DFT results

formula & symmetry & system & functional & remark & electron effective mass m* [mₑ] \\
\hline
monoclinic scandium gallium indium nitride (ScGa$_2$In$_3$N$_6$) & C2/m & - & mBJ & - & 0.20 \\
rhombohedral magnesium zinc sulfide (Mg$_6$ZnS$_7$) & R$\bar{3}$m & [0001] axis strained uniaxially by +1.5% & GGA-PBE & - & 0.41 \\
monoclinic ordered AlP$_{0.2}$As$_{0.4}$Sb$_{0.4}$ & Cm & [001] axis strained by +2.4%, remaining dimensions unchanged & PBE+D3(BJ) & doubtful & 0.37 \\
rhombohedral ordered Cd$_{0.2}$Zn$_{0.8}$S$_{0.6}$Se$_{0.4}$ & R3m & - & LDA & - & 0.14 \\
SrCaZr2O6 & Imm2 & - & LDA & - & 0.70 \\
orthorhombic ordered W$_{0.75}$Mo$_{0.25}$S$_2$ & Imm2 & - & r²SCAN & doubtful & 0.55 \\
orthorhombic potassium zirconium oxide (K$_2$ZrO$_3$) & Pnma & [001], [010] shear strain component = +6.75% & r²SCAN & - & 0.54 \\
orthorhombic silver oxide (Ag$_2$O$_3$) & Fdd2 & - & GGA-PBE & doubtful: the result may have an error that comes from the set-up or the analysis & 0.95 \\
In2ClI & Amm2 & +1.5% uniaxial strain along [010], other dimensions held & rev-vdW-DF2 & - & 0.27 \\
YSc2In2N5 & R3m & +2.4% biaxial strain in the (0001) plane, other dimensions held & LDA & - & 0.37 \\
monoclinic ordered AlTa$_{0.5}$Nb$_{0.5}$S$_4$ & C2 & +3% equibiaxial strain in (001) & revPBE & - & 0.75 \\
monoclinic ordered GeS$_{0.5}$Se$_{1.5}$ & C2 & +2.4% (001) biaxial strain, out-of-plane dimension fixed & GGA-PBEsol & - & 0.70 \\